Calculated properties

HISS gives a Ga vacancy near the GaAs(110)/HfO2 interface (5.0 Å into the GaAs from interface 2, the lower (110) face of GaAs against HfO2, at a site bonded to 4 As, Fermi level at the VBM of GaAs, against α-Ga) (remark: one site in one model; a broken-symmetry spin state; a hybrid's energy for a metal is a doubtful reference; not checked against measurements) a formation energy of the defect with charge q = -1 of 4.77 eV.